When tetragonal V4LiOF7 in P4mm, #99 is calculated with r2SCAN+U, the ΔE_f is -2.69 eV atom⁻¹.
When trigonal Zn2Li6Si in P-3m1, #164 is calculated with PBE, the ΔE_f is -0.22 eV atom⁻¹.
When Zn2Al2TaN5 in Cc is calculated with r2SCAN, the ΔE_f is -1.04 eV atom⁻¹.
We ran r2SCAN on hexagonal Ti3Al3Na4O12Cl in P6_3, #173 and found that its ΔE_f is -2.92 eV atom⁻¹.
When orthorhombic WTaTl2O6 in Imma, #74 is calculated with r2SCAN+U, the ΔE_f is -2.18 eV atom⁻¹.
When EuZnH4 in I41/a is calculated with r2SCAN, the ΔE_f is -0.37 eV atom⁻¹.
When triclinic ordered PI3.5Cl2.5O3 in P1, #1 is calculated with r2SCAN+D4, the ΔE_f is -0.83 eV atom⁻¹.
When orthorhombic MnCs2S4 in Iba2, #45 is calculated with r2SCAN, the ΔE_f is -0.97 eV atom⁻¹.
We ran r2SCAN+rVV10 on triclinic TaHg2Br6 in P-1, #2 and found that its ΔE_f is -0.80 eV atom⁻¹.
We ran r2SCAN on orthorhombic GaFe2CrGe2 in Cmmm, #65 and found that its ΔE_f is -0.01 eV atom⁻¹.
When tetragonal Ba2Na2OTe2 in I4/mmm, #139 is calculated with HSE06, the ΔE_f is -1.64 eV atom⁻¹.
When RbP4N7 in Pnma is calculated with r2SCAN+rVV10, the ΔE_f is -0.70 eV atom⁻¹.
We ran PBE on tetragonal CuHf in P4/nmm, #129 (no spin) and found that its ΔE_f is -0.16 eV atom⁻¹.
We ran r2SCAN on K3NCl6 in C2/m and found that its ΔE_f is -1.38 eV atom⁻¹.
We ran r2SCAN on orthorhombic Be2B2O5 in Aea2, #41 and found that its ΔE_f is -2.69 eV atom⁻¹.
When hexagonal Ni9Fe3Li2Si4P3 in P-6, #174 is calculated with r2SCAN, the ΔE_f is -0.52 eV atom⁻¹.
We ran r2SCAN on tetragonal Al8Cr4Y in I4/mmm, #139 and found that its ΔE_f is -0.31 eV atom⁻¹.
When cubic Co7Fe5Ti4 in P-43m, #215 is calculated with r2SCAN, the ΔE_f is -0.29 eV atom⁻¹.
When tetragonal CoCeSi in P4/nmm, #129 (no spin) is calculated with PBE, the ΔE_f is -0.63 eV atom⁻¹.
When triclinic PbC4F2 in P-1, #2 is calculated with r2SCAN+rVV10, the ΔE_f is -1.08 eV atom⁻¹.
We ran PBE on hexagonal CeB2 in P6/mmm, #191 and found that its ΔE_f is -0.49 eV atom⁻¹.
When monoclinic Ag4Na2S3 in C2/m, #12 is calculated with r2SCAN, the ΔE_f is -0.52 eV atom⁻¹.
We ran r2SCAN+D4 on monoclinic C9N3Cl3 in C2, #5 and found that its ΔE_f is 0.26 eV atom⁻¹.
We ran r2SCAN+rVV10 on RbAg5Te3 in P4/mmm and found that its ΔE_f is -0.31 eV atom⁻¹.
We ran r2SCAN+U on CrVCl4 in C2/c and found that its ΔE_f is -1.48 eV atom⁻¹.
We ran PBEsol on monoclinic TaLa2SbO8 in C2, #5 and found that its ΔE_f is -2.83 eV atom⁻¹.
We ran r2SCAN on MgNi2Ga2Bi in P-3m1 and found that its ΔE_f is -0.27 eV atom⁻¹.
When FeMoBr6 in Cc is calculated with r2SCAN+rVV10, the ΔE_f is -0.73 eV atom⁻¹.
When cubic CrAg3O4F in P-43m, #215 is calculated with r2SCAN, the ΔE_f is -1.16 eV atom⁻¹.
When RbAu4Ge4 in I4/m is calculated with r2SCAN, the ΔE_f is -0.02 eV atom⁻¹.
We ran r2SCAN on cubic ScLiCs2F6 in Fm-3m, #225 and found that its ΔE_f is -3.56 eV atom⁻¹.
When tetragonal Li5N2 in I4_1/amd, #141 is calculated with r2SCAN, the ΔE_f is -0.24 eV atom⁻¹.